Calculated properties

## Ba2Au5Sb2As (P-4m2, No. 115)
MS0 results
remark: doubtful: it includes the strain energy of another functional's geometry
formation energy referenced to the P-4m2 phases of Ba2Au5As3 and Ba2Au5Sb3: -41.74 meV per atom